1. ZnAs2 [P43212], (100) surface, 8.0 Å film: MS0 (remark: doubtful: it includes the strain energy of another functional's geometry) surface energy 0.8 J/m2
2. BeGeTe4Tl2(0 0 1) surface [I-42m, tetragonal], 13.1 Å film: r²SCAN surface energy 0.5 J/m2
3. CsLiO4Se(1 1 0) surface [F-43m, cubic], 5.8 Å film: r2SCAN+rVV10 surface energy 0.3 J/m2
4. MgSc4Y5(1 0 1) surface [P4/mmm, tetragonal], 10.2 Å film: r²SCAN (remark: doubtful: it includes the strain energy of another functional's geometry) surface energy 1.1 J/m2
5. UWC2 [Pnma], (001) surface, 16.5 Å film: PBEsol+SOC (remark: doubtful: it includes the strain energy of another functional's geometry) surface energy 3.4 J/m2
6. In3Se(11-20) surface [R-3m, rhombohedral], 7.8 Å film: r²SCAN surface energy 0.3 J/m2
7. Al2Ni2Sc(1 0 0) surface [P4/nmm, tetragonal], 5.7 Å film: GGA-PBEsol surface energy 1.8 J/m2
8. AuCu2S4Si(1 0 0) surface [I-42m, tetragonal], 13.4 Å film: r2SCAN-L (remark: doubtful: it includes the strain energy of another functional's geometry) surface energy 0.5 J/m2
9. ZrTiSn [P-62m], (10-10) surface, 6.4 Å film: LDA (remark: doubtful: it includes the strain energy of another functional's geometry) surface energy 2.3 J/m2
10. CuLa6Se5(0 1 0) surface [C2/m, monoclinic], 6.4 Å film: HSE (remark: doubtful: it includes the strain energy of another functional's geometry) surface energy 0.9 J/m2
11. TiNbNi [Ima2], (010) surface, 9.1 Å film: r²SCAN surface energy 2.4 J/m2
12. ordered Mg0.5Zn0.5S(1 0 0) surface [Pmn21, orthorhombic], 11.7 Å film: PET-OMAD-S (machine-learned potential) surface energy 0.5 J/m2
13. CMo3NTa(1 0 0) surface [Imm2, orthorhombic], 6.4 Å film: MACE-MPA-0 (machine-learned potential) surface energy 2.1 J/m2
14. CuCd2InS4 [I-42m], (100) surface, 8.5 Å film: GGA-PBEsol surface energy 0.9 J/m2
15. eta-AuSn4(1 0 0) surface [Ccce, orthorhombic], 6.6 Å film: HSE (remark: doubtful: it includes the strain energy of another functional's geometry) surface energy 0.4 J/m2
16. Ag2MgS4Si(1 0 0) surface [I-42m, tetragonal], 5.5 Å film: r2SCAN+D3(BJ) surface energy 0.5 J/m2
17. BiLaY(1 0 0) surface [P4/nmm, tetragonal], 9.2 Å film: GGA-PBEsol surface energy 1.0 J/m2
18. InNTi2(11-20) surface [R3m, rhombohedral], 7.6 Å film: GGA-PBEsol surface energy 2.1 J/m2
19. CdO [P63/mmc], (0001) surface, 7.1 Å film: LDA surface energy 0.7 J/m2; vs measured: CdO (Fm-3m): mean surface energy 0.5 J/m² (rough surface enthalpy from heat of dissolution of powder, heat of solution calorimetry)
20. Ti5Se4 [I4/m], (001) surface, 5.1 Å film: r²SCAN surface energy 1.2 J/m2
21. AuCa3Ge2In3(10-10) surface [P-62m, hexagonal], 6.3 Å film: vdW-DF2 (remark: doubtful: it includes the strain energy of another functional's geometry) surface energy 0.5 J/m2
22. B19 PdTi(1 0 0) surface, 6.8 Å film: EAM (force field) surface energy 1.4 J/m2
23. C5Mo2Si3(0 1 0) surface [Imm2, orthorhombic], 7.6 Å film: r²SCAN surface energy 1.4 J/m2
24. GePtS(1 0 0) surface [Pca21, orthorhombic], 5.9 Å film: MACE-MPA-0 (machine-learned potential) surface energy 0.5 J/m2
25. F6Rb2Si(1 1 0) surface [Fm-3m, cubic], 8.9 Å film: optB88-vdW (remark: doubtful: it includes the strain energy of another functional's geometry) surface energy 0.4 J/m2
26. InRh3(1 0 0) surface [Pmmn, orthorhombic], 6.8 Å film: PET-OMAD-S (machine-learned potential) surface energy 1.6 J/m2
27. NbO4Zr(0 0 1) surface [C2/m, monoclinic], 19.2 Å film: GGA-PBEsol (remark: doubtful: a missing or small moment may come from starting with too little spin, or none) surface energy 0.6 J/m2
28. MgSSe2Zn2(1 0 0) surface [I-4m2, tetragonal], 7.9 Å film: r²SCAN surface energy 0.5 J/m2
29. SnTe3 [P4/nmm], (100) surface, 8.8 Å film: HSE (remark: doubtful: it includes the strain energy of another functional's geometry) surface energy 0.1 J/m2
30. HfCoSi [Pnma], (010) surface, 3.8 Å film: vdW-DF-C09 (remark: doubtful: it includes the strain energy of another functional's geometry) surface energy 2.9 J/m2
31. FrRb2Br3 [P-3m1], (10-10) surface, 12.8 Å film: SG4 (remark: doubtful: it includes the strain energy of another functional's geometry) surface energy 0.2 J/m2
32. GeLi2O4Zn(0 1 0) surface [Pmn21, orthorhombic], 11.0 Å film: HISS (remark: doubtful: it includes the strain energy of another functional's geometry) surface energy 0.5 J/m2